First-principles data

crystal & method & remark & bulk static ε$_{zz}$ of the film material (z along the film normal) & optical permittivity ε$_{opt}$ of the film material (bulk crystal, along the film normal) \\
\hline
lanthanum oxide (110) (Ia$\bar{3}$)/gold(110) (Fm$\bar{3}$m) & r2SCAN+rVV10 & this method missed its lab check & 16.6 & 4.03 \\
magnesium oxide (100) (Fm$\bar{3}$m)/tungsten mononitride (10$\bar{1}$0) (P$\bar{6}$m2) & r2SCAN+rVV10 & this method missed its lab check & 9.38 & 3.01 \\
yttrium scandate (001) (Pnma)/gold(110) (Fm$\bar{3}$m) & r2SCAN+rVV10 & this method missed its lab check & 23.9 & 4.44 \\
lanthanum zirconate (110) (Fd$\bar{3}$m)/aluminum(110) (Fm$\bar{3}$m) & r2SCAN+rVV10 & this method missed its lab check & 28.1 & 4.48 \\
lanthanum oxyfluoride (101) (P4/nmm)/tungsten(110) (Im$\bar{3}$m) & r2SCAN+rVV10 & this method missed its lab check & 13.5 & 3.42 \\
hafnium oxide (10$\bar{1}$) (P2$_{1}$/c)/titanium aluminide (101) (P4/mmm) & r2SCAN+rVV10 & this method missed its lab check & 16.1 & 4.43 \\
silica(001) (P4$_{1}$2$_{1}$2)/hafnium nitride (100) (Fm$\bar{3}$m) & r2SCAN+rVV10 & this method missed its lab check & 3.85 & 2.24 \\
carbon(110) (Fd$\bar{3}$m)/iridium oxide (100) (P4$_{2}$/mnm), which rearranged & r2SCAN+rVV10 & this method missed its lab check & 5.79 & 5.79 \\